1. the third transition state in the aqueous cleavage of the W-O bond of WO2(OH)-OWO2OH (a cluster model of WO3) by acetic acid, 3 further explicit waters, etchant at 1 mol/L, a path on which the metal first binds the new group; at this point: W-O breaks: ωB97M-V/SMD//B3LYP-D4 partial charge on the central W from IAO population analysis 2.10 e, IAO partial charge of the leaving oxygen atom -0.82 e